Calculated properties

1. Na2MnScO3F (space group P4/nmm): r²SCAN+U stabilisation energy of the lowest-energy order found (collinear or non-collinear) with respect to the candidate's own magnetic order 0.0 meV per magnetic atom, stabilisation energy of non-collinear magnetic order at fixed crystal structure 0.0 meV per magnetic atom, E(lowest collinear) − E(noncollinear) 0.0 meV per magnetic atom, E(lowest coplanar or collinear) − E(noncoplanar) 0.0 meV per magnetic atom, stabilisation of the most favourable collinear or non-collinear magnetic structure with respect to FM 46 meV per magnetic atom, magnetization allowing for noncollinear spins 0.00 T
2. NaMnInS3 (space group #4): DFT-r2SCAN stabilisation energy of the lowest-energy order found (collinear or non-collinear) with respect to the candidate's own magnetic order 0.0 meV per magnetic atom, stabilisation energy of non-collinear magnetic order at fixed crystal structure 0.0 meV per magnetic atom, E(lowest collinear) − E(noncollinear) 0.0 meV per magnetic atom, E(lowest coplanar or collinear) − E(noncoplanar) 0.0 meV per magnetic atom, stabilisation of the most favourable collinear or non-collinear magnetic structure with respect to FM 47 meV per magnetic atom, magnetization allowing for noncollinear spins 0.00 T
3. LiMoO2 (space group #141): r²SCAN+U stabilisation energy of the lowest-energy order found (collinear or non-collinear) with respect to the candidate's own magnetic order 0.0 meV per magnetic atom, stabilisation energy of non-collinear magnetic order at fixed crystal structure 13.2 meV per magnetic atom, E(lowest collinear) − E(noncollinear) 0.0 meV per magnetic atom, E(lowest coplanar or collinear) − E(noncoplanar) 0.0 meV per magnetic atom, stabilisation of the most favourable collinear or non-collinear magnetic structure with respect to FM 235 meV per magnetic atom, magnetization allowing for noncollinear spins 0.00 T
4. KMnRhS3 (space group #160): DFT-r2SCAN stabilisation energy of the lowest-energy order found (collinear or non-collinear) with respect to the candidate's own magnetic order 17.4 meV per magnetic atom, stabilisation energy of non-collinear magnetic order at fixed crystal structure 19.7 meV per magnetic atom, angle between moments on the nearest non-collinearly aligned neighbours 120 degrees, E(lowest collinear) − E(noncollinear) 17.4 meV per magnetic atom, E(lowest coplanar or collinear) − E(noncoplanar) 0.0 meV per magnetic atom, stabilisation of the most favourable collinear or non-collinear magnetic structure with respect to FM 178 meV per magnetic atom